* RbBrF$_2$ [R$\bar{3}$m, no. 166]: r²SCAN (remark: without LO-TO splitting) ω$_{max}$(Γ) 455 cm^-1
* VMnIr$_2$ [P4/mmm, no. 123]: PBEsol (remark: doubtful; without LO-TO splitting) ω$_{max}$(Γ) 236 cm^-1
* Cu$_2$TlIn$_5$P$_4$S$_4$ [I$\bar{4}$2m, no. 121]: MACE-MPA-0 (machine-learned potential) (remark: without LO-TO splitting) ω$_{max}$(Γ) 314 cm^-1
* Cs2RhCl2Br4 [I4/mmm]: SevenNet-0 (machine-learned potential) (remark: without LO-TO splitting) ω$_{max}$(Γ) 302 cm^-1
* IrNi$_6$ [R$\bar{3}$m, no. 166]: SevenNet-l3i5 (machine-learned potential) (remark: without LO-TO splitting) ω$_{max}$(Γ) 309 cm^-1
* In$_4$NPAs$_2$ [P3m1, no. 156]: PET-MAD-S 1.6 (machine-learned potential) (remark: without LO-TO splitting) ω$_{max}$(Γ) 515 cm^-1
* Ti$_3$Ag [Pm$\bar{3}$m, no. 221]: r²SCAN (remark: without LO-TO splitting) ω$_{max}$(Γ) 242 cm^-1
* AgSbS2 [P4mm]: GAM (remark: without LO-TO splitting) ω$_{max}$(Γ) 367 cm^-1
* PdAuCu$_2$In$_8$ [I4/mmm, no. 139]: HSE06 (remark: without LO-TO splitting) ω$_{max}$(Γ) 168 cm^-1
* Ca$_2$Pt$_2$Hg [Immm, no. 71]: PBEsol (remark: without LO-TO splitting) ω$_{max}$(Γ) 222 cm^-1
* Fe$_5$Co$_2$Ni [I4/mmm, no. 139]: EAM (force field) (remark: without LO-TO splitting) ω$_{max}$(Γ) 321 cm^-1
* PdTlSe [C2/m, no. 12]: PBEsol (remark: doubtful: it relaxed to a cell whose proportions differ from the given one's by over 8%; without LO-TO splitting) ω$_{max}$(Γ) 229 cm^-1
* Ba$_3$Zn$_2$Ge$_2$ [Immm, no. 71]: HSE06 (remark: without LO-TO splitting) ω$_{max}$(Γ) 174 cm^-1
* Co$_2$Mn$_3$ [C2/m, no. 12]: PBEsol (remark: not the ground state; doubtful; without LO-TO splitting) ω$_{max}$(Γ) 277 cm^-1
* Ba2Si3O8 [P21], +1.5% biaxial strain in the (001) plane, other dimensions held: PBEsol (remark: without LO-TO splitting) ω$_{max}$(Γ) 1125 cm^-1
* Co$_3$PtNi$_2$ [P3m1, no. 156]: EAM (force field) (remark: without LO-TO splitting) ω$_{max}$(Γ) 306 cm^-1